Simulation summary

optB88-vdW predicts that a calcium-for-yttrium substitution in tetragonal barium yttrium tantalate (Ba2YTaO6) (I4/m) (site fraction 1/4) (remark: doubtful: the moment doesn't fit the electron count, so bands are partly filled on this k-mesh) has a net spin magnetic moment per cell of 0.556 Bohr magnetons and a largest on-site spin moment of 0.035 Bohr magnetons.

PBEsol gives Sb substituting for Se (site 2 of 7) in GeGa4Se7 (Pc) (1 in 28) (remark: doubtful: the moment doesn't fit the electron count, so bands are partly filled on this k-mesh) a net spin magnetic moment per cell of 0.749 Bohr magnetons and a largest on-site spin moment of 0.143 Bohr magnetons.

PBEsol gives a rhodium-for-niobium substitution in ferroelectric lithium metaniobate (R3c) (site fraction 1/8) a net spin magnetic moment per cell of 2 Bohr magnetons and a largest on-site spin moment of 0.860 Bohr magnetons.

r2SCAN gives S substituting for N (site 2 of 2) in orthorhombic BeSiN2 (Pna21) (1 in 32) (remark: doubtful: the cell isn't fully relaxed) a net spin magnetic moment per cell of 1 Bohr magnetons and a largest on-site spin moment of 0.101 Bohr magnetons.

N12 predicts that Lu substituting for La in BaLa2RuO6 (R-3) (1 in 8) has a net spin magnetic moment per cell of 7.998 Bohr magnetons and a largest on-site spin moment of 1.429 Bohr magnetons.

PBEsol gives a neutral Fe vacancy (site 4 of 4) in Fe15Ni (Pm-3m) (32-atom cell) (remark: doubtful) a net spin magnetic moment per cell of 66.1 Bohr magnetons.

r²SCAN+D3(BJ)-ATM gives Ta substituting for Mo in scheelite-type CaMoO4 (I41/a) (1 in 8) a net spin magnetic moment per cell of 1 Bohr magnetons and a largest on-site spin moment of 0.140 Bohr magnetons.

r2SCAN predicts that a cobalt-for-tin substitution in stannite copper cadmium tin sulphide (site fraction 1/4) (remark: doubtful: the moment doesn't fit the electron count, so bands are partly filled on this k-mesh) has a net spin magnetic moment per cell of 2.111 Bohr magnetons and a largest on-site spin moment of 2.168 Bohr magnetons.

r2SCAN gives an iron-for-titanium substitution in half-Heusler TiPtGe (site fraction 1/8) a net spin magnetic moment per cell of 4 Bohr magnetons and a largest on-site spin moment of 3.539 Bohr magnetons.

LAK predicts that a neutral barium vacancy in tetragonal BaCu2O4 (I41/a) (calculated in a cell of 28 atoms) has a net spin magnetic moment per cell of 2 Bohr magnetons and a largest on-site spin moment of 0.192 Bohr magnetons.

PBEsol+D3 predicts that a lanthanum-for-barium substitution in monoclinic BaSF (C2/m) (site fraction 1/8) has a net spin magnetic moment per cell of 1 Bohr magnetons and a largest on-site spin moment of 0.256 Bohr magnetons.

HSE12s gives a neutral oxygen vacancy (next to 4 Mg and 2 Mn) in tetragonal Mg6CrMnO8 (P4/mmm) (calculated in a cell of 32 atoms) a net spin magnetic moment per cell of 18 Bohr magnetons and a largest on-site spin moment of 4.417 Bohr magnetons.

LDA gives Au substituting for Zn in ZnN6 (C2) (25% Au) a net spin magnetic moment per cell of 1 Bohr magnetons and a largest on-site spin moment of 0.364 Bohr magnetons.

WC predicts that a cobalt-for-lithium substitution in trigonal lithium iodate (LiIO3) (P3) (site fraction 1/6) has a net spin magnetic moment per cell of 2 Bohr magnetons and a largest on-site spin moment of 1.848 Bohr magnetons.

rMS-RPBEl gives Ga substituting for Mo in wolframite-type MgMoO4 (P2/c) (1 in 4) a net spin magnetic moment per cell of 3 Bohr magnetons and a largest on-site spin moment of 0.683 Bohr magnetons.

r²SCAN+D3(BJ)-ATM predicts that a neutral arsenic vacancy in rhombohedral B4P2AsSb (R3m) (calculated in a cell of 72 atoms) has a net spin magnetic moment per cell of 0.996 Bohr magnetons and a largest on-site spin moment of 0.260 Bohr magnetons.